Simulation summary

Task: estimate the SevenNet-0 (machine-learned potential) result for a neutral Se interstitial in Sn4PtSe10 in P-3m1 (45-atom cell, from the pure elements) (remark: doubtful: it includes the strain energy of another functional's geometry).
Answer: defect formation energy 1.08 eV

Task: estimate the optB88-vdW result for the IrIn2BiO8(0 1 0) surface in Cmmm, No. 65 (slab thickness = 3.5 Å) (remark: not the ground state).
Answer: electron affinity 5.83 eV

Q: What does DFT (r2SCAN) give for the (100) surface of RhPdAs in P4/nmm (7.7 Å film)?
A: The mean distance to the nearest neighbour is 2.413 Å, the distance between the film's outermost nuclei is 5.921 Å and the shortest distance between two atoms is 2.384 Å.

Task: estimate the r²SCAN+D3(BJ) result for a 2D form of BiRhBr6 in C2, No. 5 (1L).
Answer: ionization potential 6.67 eV

Q: What does HISS give for a neutral germanium-on-calcium antisite (GeCa) in Ca2Pd4Ge3Si in P-4m2, No. 115 (supercell of 30 atoms)?
A: The density of states within about 0.4 eV of the Fermi level is 0.335 states/eV per atom.

Task: estimate the hybrid DFT (HSE06) result for the Y2Pt(0 0 1) surface in Pnma, No. 62 (slab thickness = 4.4 Å).
Answer: computed band gap 0.00 eV

Task: estimate the hybrid DFT (HSE06) result for Ga2GeTe in I-42d, No. 122.
Answer: computed band gap 0.97 eV

Task: estimate the DFT (r2SCAN) result for the Fr2MoOCl5(1 0 0) surface in I4mm, No. 107 (slab thickness = 14.5 Å).
Answer: net moment 0.11 μB per atom